First-principles data

Compound	Symmetry	Case	Theory	Remark	Result
PtAu	P4/mmm	-	PBE	-	volume per atom 17 Å³ per atom
YSc2In2N5	C2/m	(110) surface, 9.4 Å film	PBE	-	computed E_gap 0.7 eV
TiTaC₂	P4/mmm	neutral C monovacancy (V_{C}) (next to 2 Ta and 4 Ti), 32-atom cell	PBE	-	density of states within about 0.4 eV of the Fermi energy 0.294 states/eV per atom
hafnium silicon telluride	-	I at the Te position (I_{Te}) in a sheet, under +0.5% of biaxial strain in its plane, 1 in 8	PBEsol	-	lattice constant a 3.636 angstrom; thickness d from the bottommost to the topmost atom 6.960 angstrom; average distance from the dopant site to its 4 nearest neighbors 2.987 angstrom; areal strain based on area per atom 0.000 %
tetragonal silicon disulfide(1 1 0)	-	9.5 Å film	r2SCAN	-	EA 4.2 eV
cubic indium nitride(1 1 0)	-	8.9 Å film	r2SCAN	-	ionization potential (IP) 5.3 eV
FeNiB₂(0 1 0)	Amm2	7.1 Å film	PBEsol	-	work function φ 4.8 eV
CuNi₃(1 1 1)	Pm3̄m	10.1 Å film	PBEsol	-	largest atomic spin magnetic moment 0.562 Bohr magnetons
AgP₂VSe₆	C2	2D form, 2 layers	rev-vdW-DF2	-	magnetic moment 0.2 μB/atom
LuAl₃(0001)	P6₃/mmc	9.2 Å film	r²SCAN+rVV10	doubtful: it includes the strain energy of another functional's geometry	E_surf 1.5 J m-2
HfPtSe₂Te₂	Pm	2D form, 1 layer	PBE+D3(BJ)	-	cleavage energy 0.5 J m-2
Na₅CuSb₂	R3̄m	-	PBEsol	-	me* 0.47 mₑ
L10 AuCu	P4/mmm	(110) surface, 8.2 Å film	r2SCAN	doubtful	density of states within about 0.2 eV of the Fermi energy 0.212 states/eV per atom
ScGaO3	R32	-	MACE-MPA-0 (machine-learned potential)	-	Hill-averaged shear modulus GH 76.43 GPa; Young's modulus E in the Hill approximation 200.5 GPa; second-order elastic constant C11 304.9 GPa; second-order elastic constant C12 140.8 GPa; second-order elastic constant C13 112.0 GPa; second-order elastic constant C33 264.7 GPa
CdMgZn₄O₆	R3	-	PBEsol	-	computed E_gap 0.8 eV
PtCu₂	C2/m	-	PBEsol	-	density of states within about 0.2 eV of the Fermi energy 0.491 states/eV per atom
Si₃GeO₈	P4̄m2	-	PBE	doubtful: the cell and its end members may not have kept one structure	excess enthalpy over a mechanical mixture of Fd3̄m SiO₂ and Fd3̄m GeO₂ 6.838 meV/atom
ZnSnAsSb	R3m	neutral Sb vacancy, 28-atom cell, from the pure elements	PBE	doubtful: it includes the strain energy of another functional's geometry	formation energy E_f 0.7 eV
Fe₆Co₅Ni(0 1 0)	Cmmm	17.8 Å film	r2SCAN	-	E_surf 2.6 J m-2
Ga₂AlP₃	P3m1	neutral P-on-Al antisite defect (P_{Al}) (site 2 of 2), 36-atom cell, from the pure elements	rSCAN	doubtful: it includes the strain energy of another functional's geometry	formation energy E_f 3.5 eV
WRuSi	P31m	neutral W monovacancy (V_{W}), 27-atom cell, from the pure elements	BLYP	doubtful: it includes the strain energy of another functional's geometry	formation energy E_f 0.2 eV
TiTaAl₆	P4/mmm	neutral Ta monovacancy (V_{Ta}), 32-atom cell, from the pure elements	LAK	doubtful: it includes the strain energy of another functional's geometry	formation energy E_f 1.9 eV
Pd5InAs	P4/mmm	neutral In vacancy, 28-atom cell	PBE	-	avg. 1NN radial relaxation around the defect (+ outward, − inward) -0.025 angstrom; maximum atomic displacement in the host lattice 0.050 angstrom
cubic lanthanum dihydride(1 1 0)	-	4.0 Å film	LDA	-	density of states within about 0.2 eV of the Fermi energy 0.434 states/eV per atom
Gd3InN	Pm-3m	-	PBEsol	-	largest atomic spin magnetic moment 6.959 Bohr magnetons
ScInAl₂O₆	R3	-	PBEsol	-	lattice constant a 5.110 angstrom; cell length c 13.25 angstrom
In₂GaP₂As(0 1 0)	Imm2	12.3 Å film	GLLB-SC	-	computed minimum direct band gap 1.810 eV
InGaSSe	P3m1	2D form, 1 layer	PBE+D3(BJ)	-	cleavage energy 0.4 J m-2
TiTaAl₄(0 1 0)	Amm2	7.8 Å film	PBE	-	density of states within about 0.2 eV of the Fermi energy 0.506 states/eV per atom
Hf₂SiSn(0 1 0)	P2₁/m	7.8 Å film	PBE	doubtful: it includes the strain energy of another functional's geometry	E_surf 1.4 J m-2
InGa₃TeSe₃	P1	-	HSE06@PBE	-	computed width of the largest electronic gap close to EF 1.039 eV; computed occupied-unoccupied gap 1.039 eV
In₂TeSe	R3m	-	PBE+D4	-	volume per atom 32 Å³ per atom